Crystal & Case & Functional & Remark & Solution energy (taking up wurtzite ZnO and giving off monoclinic HfO2) [eV per Zn] \\
\hline
free-standing (001) slab of polar orthorhombic (Pca21) Hf$_{0.5}$Zr$_{0.5}$O$_{2}$ with 6 cation layers & polar axis c, Hf and Zr in alternating planes, 1×2 cell, with 2 OH⁻ on the positive face and 2 H⁺ on the negative face, doped with 1 Zn for Hf and 1 O vacancy per 53 Å² cell, dopants in the outermost cation layer at the negative face & LDA on r2SCAN+rVV10 geometries & not checked against measurements; includes a lasting rearrangement of the host & -0.298 \\